Relaxed structures from a DFT study of NH2 adsorbed on Ir(211) precovered with 14.6 F per nm²

They can include metastable forms and reference structures, such as a clean host or a free molecule. Learned potentials proposed many of the starting structures, and made any amorphous part.

A slab (F16H2Ir72N), relaxed in rev-vdW-DF2 with the first 36 atoms held:
91
Lattice="10.5678 0 0 -2.1136 10.3543 0 0 0 25" pbc="T T F"
Ir 9.511 0.863 6
Ir 7.397 2.589 6
Ir 5.284 4.314 6
Ir 3.17 6.04 6
Ir 1.057 7.766 6
Ir -1.057 9.492 6
Ir 3.523 0 6.788
Ir 1.409 1.726 6.788
Ir -0.705 3.451 6.788
Ir 7.75 5.177 6.788
Ir 5.636 6.903 6.788
Ir 3.523 8.629 6.788
Ir 5.988 0.863 7.575
Ir 3.875 2.589 7.575
Ir 1.761 4.314 7.575
Ir -0.352 6.04 7.575
Ir 8.102 7.766 7.575
Ir 5.988 9.492 7.575
Ir 0 0 8.363
Ir 8.454 1.726 8.363
Ir 6.341 3.451 8.363
Ir 4.227 5.177 8.363
Ir 2.114 6.903 8.363
Ir 0 8.629 8.363
Ir 2.466 0.863 9.151
Ir 0.352 2.589 9.151
Ir 8.806 4.314 9.151
Ir 6.693 6.04 9.151
Ir 4.579 7.766 9.151
Ir 2.466 9.492 9.151
Ir 7.045 0 9.938
Ir 4.932 1.726 9.938
Ir 2.818 3.451 9.938
Ir 0.705 5.177 9.938
Ir -1.409 6.903 9.938
Ir 7.045 8.629 9.938
Ir 9.49 0.844 10.727
Ir 7.38 2.571 10.726
Ir 5.268 4.292 10.728
Ir 3.158 6.016 10.727
Ir 1.055 7.744 10.705
Ir -1.078 9.488 10.704
Ir 1.399 1.711 11.508
Ir 9.859 3.441 11.499
Ir 7.739 5.162 11.507
Ir 5.628 6.896 11.499
Ir 3.508 8.616 11.506
Ir 1.387 10.326 11.507
Ir 5.986 0.852 12.315
Ir 3.872 2.574 12.349
Ir 1.768 4.321 12.316
Ir -0.353 6.046 12.326
Ir 8.106 7.762 12.311
Ir 5.98 9.508 12.343
Ir 0.034 0.034 13.037
Ir 8.49 1.792 13.049
Ir 6.372 3.485 13.042
Ir 4.277 5.223 13.049
Ir 2.143 6.949 13.039
Ir -0.021 8.605 13.021
Ir 2.455 0.814 13.808
Ir 0.376 2.609 13.799
Ir 8.837 4.346 13.794
Ir 6.715 6.072 13.792
Ir 4.597 7.791 13.799
Ir 2.437 9.494 13.806
Ir 0.65 5.109 14.587
Ir -1.385 6.959 14.586
Ir 7.005 8.544 14.59
Ir 4.816 10.267 14.605
Ir 4.808 1.613 14.671
Ir 2.753 3.299 14.668
F 8.204 1.472 15.092
F 6.112 3.18 15.111
F 4.029 4.877 15.114
F 1.957 6.614 15.098
F 8.191 10.145 15.098
F 0.014 2.202 15.644
F 4.269 7.355 15.639
F 2.034 9.037 15.636
F 2.084 0.301 15.659
F 8.508 3.992 15.652
F 6.433 5.677 15.651
F 5.876 0.69 16.244
N 3.676 2.336 16.193
F 1.627 4.208 16.209
F -0.372 6.116 16.17
F 8.168 7.746 16.201
F 5.894 9.347 16.173
H 3.09 1.614 16.643
H 4.184 2.954 16.842

A slab (F16H2Ir72N), relaxed in rev-vdW-DF2 with the first 36 atoms held:
91
Lattice="10.5678 0 0 -2.1136 10.3543 0 0 0 25" pbc="T T F"
Ir 9.511 0.863 6
Ir 7.397 2.589 6
Ir 5.284 4.314 6
Ir 3.17 6.04 6
Ir 1.057 7.766 6
Ir -1.057 9.492 6
Ir 3.523 0 6.788
Ir 1.409 1.726 6.788
Ir -0.705 3.451 6.788
Ir 7.75 5.177 6.788
Ir 5.636 6.903 6.788
Ir 3.523 8.629 6.788
Ir 5.988 0.863 7.575
Ir 3.875 2.589 7.575
Ir 1.761 4.314 7.575
Ir -0.352 6.04 7.575
Ir 8.102 7.766 7.575
Ir 5.988 9.492 7.575
Ir 0 0 8.363
Ir 8.454 1.726 8.363
Ir 6.341 3.451 8.363
Ir 4.227 5.177 8.363
Ir 2.114 6.903 8.363
Ir 0 8.629 8.363
Ir 2.466 0.863 9.151
Ir 0.352 2.589 9.151
Ir 8.806 4.314 9.151
Ir 6.693 6.04 9.151
Ir 4.579 7.766 9.151
Ir 2.466 9.492 9.151
Ir 7.045 0 9.938
Ir 4.932 1.726 9.938
Ir 2.818 3.451 9.938
Ir 0.705 5.177 9.938
Ir -1.409 6.903 9.938
Ir 7.045 8.629 9.938
Ir 9.492 0.844 10.727
Ir 7.382 2.568 10.727
Ir 5.27 4.291 10.729
Ir 3.171 6.019 10.703
Ir 1.035 7.76 10.704
Ir -1.076 9.474 10.729
Ir 1.403 1.717 11.501
Ir 9.852 3.436 11.507
Ir 7.742 5.17 11.5
Ir 5.622 6.891 11.507
Ir 3.499 8.602 11.505
Ir 1.4 10.339 11.508
Ir 5.993 0.844 12.316
Ir 3.892 2.584 12.346
Ir 1.753 4.33 12.298
Ir -0.347 6.04 12.326
Ir 8.091 7.778 12.332
Ir 5.974 9.485 12.345
Ir 0.033 0.062 13.047
Ir 8.489 1.77 13.044
Ir 6.394 3.494 13.047
Ir 4.248 5.219 13.037
Ir 2.097 6.882 13.021
Ir 0.035 8.662 13.037
Ir 2.471 0.866 13.802
Ir 0.388 2.621 13.793
Ir 8.83 4.35 13.794
Ir 6.707 6.062 13.8
Ir 4.55 7.766 13.807
Ir 2.468 9.469 13.807
Ir 2.766 3.368 14.644
Ir 0.757 5.215 14.581
Ir 9.096 6.832 14.592
Ir 6.941 8.52 14.615
Ir 4.829 10.249 14.602
Ir 4.833 1.603 14.673
F 8.227 1.453 15.091
F 6.138 3.16 15.113
F 4.071 4.891 15.121
F -0.246 8.403 15.097
F 8.195 10.098 15.091
F 6.379 5.628 15.643
F 4.137 7.314 15.632
F 2.108 8.972 15.634
F 2.091 0.437 15.667
F 0.05 2.267 15.654
F 8.549 3.954 15.651
F 5.87 0.688 16.248
N 3.704 2.401 16.164
F 1.734 4.389 16.207
F -0.281 6.028 16.169
F 8.006 7.617 16.204
F 5.855 9.325 16.209
H 3.112 1.702 16.64
H 4.228 3.029 16.79

A slab (F16H2Ir72N), relaxed in rev-vdW-DF2 with the first 36 atoms held:
91
Lattice="10.5678 0 0 -2.1136 10.3543 0 0 0 25" pbc="T T F"
Ir 9.511 0.863 6
Ir 7.397 2.589 6
Ir 5.284 4.314 6
Ir 3.17 6.04 6
Ir 1.057 7.766 6
Ir -1.057 9.492 6
Ir 3.523 0 6.788
Ir 1.409 1.726 6.788
Ir -0.705 3.451 6.788
Ir 7.75 5.177 6.788
Ir 5.636 6.903 6.788
Ir 3.523 8.629 6.788
Ir 5.988 0.863 7.575
Ir 3.875 2.589 7.575
Ir 1.761 4.314 7.575
Ir -0.352 6.04 7.575
Ir 8.102 7.766 7.575
Ir 5.988 9.492 7.575
Ir 0 0 8.363
Ir 8.454 1.726 8.363
Ir 6.341 3.451 8.363
Ir 4.227 5.177 8.363
Ir 2.114 6.903 8.363
Ir 0 8.629 8.363
Ir 2.466 0.863 9.151
Ir 0.352 2.589 9.151
Ir 8.806 4.314 9.151
Ir 6.693 6.04 9.151
Ir 4.579 7.766 9.151
Ir 2.466 9.492 9.151
Ir 7.045 0 9.938
Ir 4.932 1.726 9.938
Ir 2.818 3.451 9.938
Ir 0.705 5.177 9.938
Ir -1.409 6.903 9.938
Ir 7.045 8.629 9.938
Ir 9.493 0.841 10.728
Ir 7.383 2.571 10.725
Ir 5.269 4.294 10.727
Ir 3.17 6.018 10.702
Ir 1.039 7.762 10.703
Ir -1.08 9.472 10.728
Ir 1.403 1.716 11.501
Ir 9.855 3.438 11.504
Ir 7.741 5.17 11.497
Ir 5.61 6.874 11.512
Ir 3.498 8.597 11.502
Ir 1.4 10.343 11.504
Ir 5.993 0.849 12.338
Ir 3.896 2.572 12.333
Ir 1.747 4.319 12.312
Ir -0.346 6.048 12.318
Ir 8.093 7.782 12.339
Ir 5.973 9.481 12.336
Ir 8.484 1.768 13.039
Ir 6.4 3.494 13.043
Ir 2.096 6.88 13.02
Ir 0.042 8.662 13.036
Ir 0.039 0.064 13.051
Ir 4.265 5.22 13.14
Ir 2.482 0.881 13.796
Ir 0.376 2.613 13.789
Ir 8.833 4.351 13.79
Ir 6.721 6.07 13.803
Ir 4.551 7.777 13.81
Ir 2.471 9.464 13.8
Ir 4.857 1.583 14.617
Ir 2.803 3.454 14.575
Ir 0.734 5.219 14.583
Ir 9.116 6.828 14.594
Ir 6.934 8.541 14.617
Ir 4.839 10.244 14.608
F 8.235 1.456 15.088
F 6.153 3.148 15.119
N 4.068 4.901 15.125
F -0.25 8.422 15.094
F 8.209 10.104 15.091
F 2.12 0.488 15.634
F 0.063 2.26 15.644
F 8.556 3.949 15.646
H 4.928 4.577 15.602
F 2.095 8.974 15.622
F 6.432 5.638 15.686
H 3.681 5.708 15.652
F 4.12 7.375 15.687
F 5.85 0.691 16.225
F 3.754 2.441 16.196
F 1.685 4.366 16.207
F -0.28 6.04 16.185
F 8.018 7.638 16.183
F 5.863 9.337 16.223

A slab (F16H2Ir72N), relaxed in rev-vdW-DF2 with the first 36 atoms held:
91
Lattice="10.5678 0 0 -2.1136 10.3543 0 0 0 25" pbc="T T F"
Ir 9.511 0.863 6
Ir 7.397 2.589 6
Ir 5.284 4.314 6
Ir 3.17 6.04 6
Ir 1.057 7.766 6
Ir -1.057 9.492 6
Ir 3.523 0 6.788
Ir 1.409 1.726 6.788
Ir -0.705 3.451 6.788
Ir 7.75 5.177 6.788
Ir 5.636 6.903 6.788
Ir 3.523 8.629 6.788
Ir 5.988 0.863 7.575
Ir 3.875 2.589 7.575
Ir 1.761 4.314 7.575
Ir -0.352 6.04 7.575
Ir 8.102 7.766 7.575
Ir 5.988 9.492 7.575
Ir 0 0 8.363
Ir 8.454 1.726 8.363
Ir 6.341 3.451 8.363
Ir 4.227 5.177 8.363
Ir 2.114 6.903 8.363
Ir 0 8.629 8.363
Ir 2.466 0.863 9.151
Ir 0.352 2.589 9.151
Ir 8.806 4.314 9.151
Ir 6.693 6.04 9.151
Ir 4.579 7.766 9.151
Ir 2.466 9.492 9.151
Ir 7.045 0 9.938
Ir 4.932 1.726 9.938
Ir 2.818 3.451 9.938
Ir 0.705 5.177 9.938
Ir -1.409 6.903 9.938
Ir 7.045 8.629 9.938
Ir 9.493 0.843 10.729
Ir 7.383 2.564 10.726
Ir 5.268 4.295 10.72
Ir 3.149 6.021 10.726
Ir 1.041 7.744 10.729
Ir -1.078 9.466 10.729
Ir 1.402 1.714 11.503
Ir 9.857 3.432 11.505
Ir 7.751 5.152 11.469
Ir 5.611 6.899 11.469
Ir 3.505 8.619 11.505
Ir 1.399 10.345 11.503
Ir 5.999 0.852 12.31
Ir 3.877 2.591 12.338
Ir 1.749 4.323 12.31
Ir -0.358 6.044 12.346
Ir 8.115 7.782 12.318
Ir 5.994 9.486 12.346
Ir 0.036 0.049 13.04
Ir 8.485 1.771 13.045
Ir 6.371 3.492 13.039
Ir 4.261 5.215 13.04
Ir 2.152 6.943 13.045
Ir 0.041 8.674 13.04
Ir 6.696 6.044 13.735
Ir 2.472 0.87 13.802
Ir 0.378 2.607 13.804
Ir 8.805 4.334 13.799
Ir 4.598 7.768 13.799
Ir 2.479 9.52 13.804
Ir 0.63 5.077 14.598
Ir 9.016 6.785 14.604
Ir 6.959 8.465 14.604
Ir 4.848 10.261 14.599
Ir 4.839 1.657 14.664
Ir 2.769 3.347 14.664
F 8.234 1.46 15.096
F 6.099 3.259 15.145
F 4.085 4.904 15.144
F 1.897 6.633 15.096
F -0.255 8.336 15.078
F 8.218 10.046 15.078
F 0.025 2.178 15.646
F 2.129 9.089 15.646
F 2.097 0.411 15.661
F 8.438 3.929 15.65
F 4.276 7.328 15.65
F 5.915 0.743 16.224
N 3.703 2.378 16.182
F 1.658 4.218 16.224
F -0.469 5.907 16.183
F 5.881 9.352 16.183
F 7.916 7.538 16.256
H 3.115 1.657 16.631
H 4.209 2.998 16.83

A slab (F16H2Ir72N), relaxed in rev-vdW-DF2 with the first 36 atoms held:
91
Lattice="10.5678 0 0 -2.1136 10.3543 0 0 0 25" pbc="T T F"
Ir 9.511 0.863 6
Ir 7.397 2.589 6
Ir 5.284 4.314 6
Ir 3.17 6.04 6
Ir 1.057 7.766 6
Ir -1.057 9.492 6
Ir 3.523 0 6.788
Ir 1.409 1.726 6.788
Ir -0.705 3.451 6.788
Ir 7.75 5.177 6.788
Ir 5.636 6.903 6.788
Ir 3.523 8.629 6.788
Ir 5.988 0.863 7.575
Ir 3.875 2.589 7.575
Ir 1.761 4.314 7.575
Ir -0.352 6.04 7.575
Ir 8.102 7.766 7.575
Ir 5.988 9.492 7.575
Ir 0 0 8.363
Ir 8.454 1.726 8.363
Ir 6.341 3.451 8.363
Ir 4.227 5.177 8.363
Ir 2.114 6.903 8.363
Ir 0 8.629 8.363
Ir 2.466 0.863 9.151
Ir 0.352 2.589 9.151
Ir 8.806 4.314 9.151
Ir 6.693 6.04 9.151
Ir 4.579 7.766 9.151
Ir 2.466 9.492 9.151
Ir 7.045 0 9.938
Ir 4.932 1.726 9.938
Ir 2.818 3.451 9.938
Ir 0.705 5.177 9.938
Ir -1.409 6.903 9.938
Ir 7.045 8.629 9.938
Ir 9.496 0.844 10.722
Ir 7.388 2.571 10.723
Ir 5.267 4.296 10.729
Ir 3.154 6.02 10.726
Ir 1.041 7.745 10.728
Ir -1.071 9.478 10.724
Ir 1.393 1.706 11.509
Ir 9.849 3.432 11.508
Ir 7.74 5.155 11.504
Ir 5.624 6.89 11.501
Ir 3.51 8.616 11.501
Ir 1.392 10.338 11.506
Ir 5.972 0.866 12.262
Ir 3.87 2.593 12.347
Ir 1.753 4.318 12.309
Ir -0.343 6.034 12.348
Ir 8.112 7.737 12.273
Ir 5.981 9.486 12.308
Ir 6.375 3.484 13.039
Ir 4.254 5.219 13.037
Ir 2.155 6.946 13.04
Ir 0.028 8.665 13.04
Ir 0.019 0.028 13.052
Ir 8.484 1.758 13.055
Ir 2.465 0.86 13.809
Ir 0.37 2.599 13.805
Ir 8.822 4.335 13.806
Ir 6.704 6.073 13.798
Ir 4.612 7.806 13.812
Ir 2.495 9.516 13.799
Ir 0.653 5.061 14.604
Ir 9.044 6.831 14.603
Ir 6.97 8.564 14.559
Ir 4.885 10.273 14.555
Ir 4.844 1.618 14.656
Ir 2.745 3.335 14.67
F 8.252 1.411 15.146
F 6.129 3.171 15.117
F 4.011 4.919 15.115
F 1.912 6.63 15.093
F -0.232 8.357 15.098
F 8.169 10.1 15.148
F 8.475 3.902 15.643
F 6.356 5.632 15.637
F 2.135 9.08 15.638
F 2.095 0.415 15.671
F 0.023 2.186 15.652
F 4.308 7.435 15.684
F 5.964 0.622 16.212
N 3.728 2.384 16.175
F 1.648 4.197 16.249
F -0.461 5.925 16.175
F 7.866 7.691 16.207
H 3.147 1.68 16.656
H 4.244 3.022 16.799

A slab (F16Ir72), relaxed in rev-vdW-DF2 with the first 36 atoms held:
88
Lattice="10.5678 0 0 -2.1136 10.3543 0 0 0 25" pbc="T T F"
Ir 9.511 0.863 6
Ir 7.397 2.589 6
Ir 5.284 4.314 6
Ir 3.17 6.04 6
Ir 1.057 7.766 6
Ir -1.057 9.492 6
Ir 3.523 0 6.788
Ir 1.409 1.726 6.788
Ir -0.705 3.451 6.788
Ir 7.75 5.177 6.788
Ir 5.636 6.903 6.788
Ir 3.523 8.629 6.788
Ir 5.988 0.863 7.575
Ir 3.875 2.589 7.575
Ir 1.761 4.314 7.575
Ir -0.352 6.04 7.575
Ir 8.102 7.766 7.575
Ir 5.988 9.492 7.575
Ir 0 0 8.363
Ir 8.454 1.726 8.363
Ir 6.341 3.451 8.363
Ir 4.227 5.177 8.363
Ir 2.114 6.903 8.363
Ir 0 8.629 8.363
Ir 2.466 0.863 9.151
Ir 0.352 2.589 9.151
Ir 8.806 4.314 9.151
Ir 6.693 6.04 9.151
Ir 4.579 7.766 9.151
Ir 2.466 9.492 9.151
Ir 7.045 0 9.938
Ir 4.932 1.726 9.938
Ir 2.818 3.451 9.938
Ir 0.705 5.177 9.938
Ir -1.409 6.903 9.938
Ir 7.045 8.629 9.938
Ir 9.492 0.844 10.731
Ir 7.38 2.575 10.723
Ir 5.27 4.294 10.724
Ir 3.162 6.019 10.723
Ir 1.054 7.745 10.708
Ir -1.079 9.485 10.702
Ir 1.397 1.708 11.503
Ir 9.848 3.441 11.499
Ir 7.735 5.155 11.511
Ir 5.621 6.891 11.503
Ir 3.509 8.608 11.507
Ir 1.384 10.327 11.503
Ir 5.985 0.832 12.285
Ir 3.864 2.571 12.316
Ir 1.749 4.318 12.28
Ir -0.357 6.053 12.341
Ir 8.101 7.762 12.31
Ir 5.989 9.504 12.356
Ir 0.041 0.033 13.039
Ir 8.485 1.787 13.05
Ir 2.14 6.942 13.04
Ir -0.025 8.608 13.022
Ir 6.364 3.482 13.055
Ir 4.276 5.214 13.06
Ir 2.482 0.862 13.817
Ir 0.387 2.607 13.796
Ir 8.839 4.341 13.798
Ir 6.709 6.066 13.792
Ir 4.593 7.792 13.804
Ir 2.43 9.504 13.803
Ir 4.83 1.643 14.57
Ir 2.774 3.331 14.577
Ir 0.673 5.075 14.598
Ir -1.409 6.971 14.598
Ir 7.016 8.531 14.606
Ir 4.782 10.278 14.618
F 8.188 1.471 15.093
F 6.076 3.178 15.129
F 4.043 4.836 15.136
F 1.969 6.591 15.097
F 8.226 10.129 15.101
F 0.009 2.191 15.629
F 6.432 5.67 15.648
F 4.268 7.352 15.64
F 2.004 9.032 15.618
F 2.149 0.424 15.667
F 8.506 3.987 15.652
F -0.355 6.118 16.142
F 5.724 0.75 16.213
F 1.709 4.088 16.19
F 8.151 7.727 16.225
F 5.892 9.363 16.157
